DFT results

According to HSE06 hybrid DFT, Nb2Ta2AlGa (space group P-6m2) (1 + 1 superlattice) has an electronic density of states near the Fermi level (within about 0.4 eV) of 0.522 states/eV per atom.
In the lab, Ga2HgS4 (I-4) shows a band gap of 2.79 eV (thiogallate, 300 K, indirect, optical). According to GGA-PBEsol, defect chalcopyrite Ga2HgS4 (space group I-4, no. 82) has a calculated E_gap of 1.62 eV.